Computed values

At the PET-MAD-S 1.6 (machine-learned potential) level, Ga6 S6 Se1 Te2 in No. 12 (remark: doubtful: it includes the strain energy of another functional's geometry) shows an enthalpy of mixing ΔH_mix from the R-3m end members Ga2S2Te and Ga2S2Se of 13.70 meV per atom.